Simulation summary

transition-state theory on HSE06-D3(BJ)//r2SCAN+rVV10 gives the reaction F* + MoO2Cl2 → MoO2FCl2* (bound by one of its O in the place of that F) on F-terminated amorphous HfO<sub>2</sub> (6.7 F nm⁻²) (10 Pa gas pressure, 1.19 nm² cell) (remark: r2SCAN+rVV10 missed its lab check on sticking probabilities; a lower path may exist; includes a rearrangement of the surface; one patch of a glass that a learned potential made; the product can fall back, so it assumes a further step that takes 1 s; the slab has a lower form; with estimated vibrations) a log10 of the net rate per site in s⁻¹, ignoring competing reactions (150 °C) of -8.9, a log10 of the net rate per site in s⁻¹, ignoring competing reactions (250 °C) of -7.1, a log10 of the net rate per site in s⁻¹, ignoring competing reactions (350 °C) of -6.4 and a log10 of the net rate per site in s⁻¹, ignoring competing reactions (450 °C) of -7.2.
transition-state theory on r2SCAN+rVV10 predicts that the reaction Ru(C6H6)(chd) → C12H13Ru* + H* (by C-H scission; Ru(C6H6)(chd) = (benzene)(1,3-cyclohexadiene)ruthenium) on pristine Cu(111) (10 Pa gas pressure, 0.88 nm² cell) (remark: this method missed its lab check on sticking probabilities; assumes that the H is carried off) has a log10 of the net rate per site in s⁻¹, ignoring competing reactions (150 °C) of 1.2, a log10 of the net rate per site in s⁻¹, ignoring competing reactions (250 °C) of 0.8, a log10 of the net rate per site in s⁻¹, ignoring competing reactions (350 °C) of 0.6 and a log10 of the net rate per site in s⁻¹, ignoring competing reactions (450 °C) of 0.5.